Task: estimate the LDA result for tetragonal WSi2 (I4/mmm).
Answer: DOS within ~0.2 eV of EF 0.093 states/eV per atom

Q: What does PBEsol give for ScInO3 (R32, rhombohedral)?
A: The electron band mass is 0.35 m_e.

Task: estimate the PBE result for a (11-20)-oriented surface of ordered Ga0.5Al0.5P0.5Sb0.5 (P3m1, trigonal) (6.1 Å film).
Answer: electron affinity (EA) 4.47 eV

Q: What does LDA give for a neutral missing germanium atom (V_Ge) (site 2 of 2) in HfGe2SiO8 (P2, monoclinic) (24-atom cell, from the pure elements) (remark: doubtful: it includes the strain energy of another functional's geometry)?
A: The formation energy is 11.42 eV.

Task: estimate the PET-OMat-S (machine-learned potential) result for a (010)-oriented surface of AuCu4Al5 (Cm, monoclinic) (8.2 Å film).
Answer: surface energy per unit area 1.11 J/m²

Task: estimate the r2SCAN result for the (100) surface of HfTiO4 (C2/m) (12.1 Å film) (remark: doubtful: it includes the strain energy of another functional's geometry).
Answer: surface energy per unit area 1.04 J/m²

Q: What does HSE06 give for the (010) surface of Si2N2O (Cmc21) (11.0 Å film)?
A: The electron affinity (EA) is 2.90 eV.

Q: What does PBE give for ordered W0.5Mo0.5O3 (Pmn21, orthorhombic)?
A: The reciprocal of the direction-averaged inverse hole effective mass is 1.772 m_e.

Task: estimate the PBE result for Ge substituting for Al (4-fold site) in RuCoAl4 (R-3m) (6.25% Ge).
Answer: unit cell dimension a 4.037 angstrom, lattice constant c 20.31 angstrom, average distance from the dopant site to its 4 nearest neighbors 2.406 angstrom and volume change per atom -0.215 %

Q: What does PBEsol give for ordered Ta0.5Nb0.5C (P4/mmm, tetragonal)?
A: The compression modulus is 334 GPa.

Q: What does PET-OMat-S (machine-learned potential) give for a neutral missing hydrogen atom (V_H) (site 3 of 4) in CaMgH4 (P21/m, monoclinic) (24-atom cell, from the pure elements)?
A: The formation energy is 1.39 eV.

Q: What does LDA give for ZrSSe (C2/m)?
A: The reciprocal of the direction-averaged inverse hole effective mass is 0.374 m_e.